Calculations on C on O's site next to Ca on Hf's site in monoclinic HfO2 [P21/c] (in its lowest form at each charge) with r2SCAN (remark: the supercell may bias an open shell's anisotropy; not checked against measurements) yield a dE_f/dε for biaxial strain in the (001) plane, tension positive, q = 0 of -185 meV/% and a ∂E_form/∂ε for [100] uniaxial loading with free lateral relaxation, tensile strain positive, charge 0 of -133 meV/%.
With HSE06, we obtain for the La_Al–Ge_Al center in alpha-Al2O3 (energetically preferred configuration in each charge state) (remark: the supercell may bias an open shell's anisotropy; not checked against measurements) a change in formation energy per unit tensile biaxial strain in the (001) plane for charge state +2 with the Fermi level at the valence band maximum of -444 meV/%, a dE_f/dε for uniaxial stress ∥ [100] (ε > 0 in tension, q = +2, EF = E_VBM, min. over orientations) of -188 meV/% and a maximum strain derivative of the defect formation energy over orientations, uniaxial tension along [100], charge state +2, Fermi level at the VBM of -133 meV/%.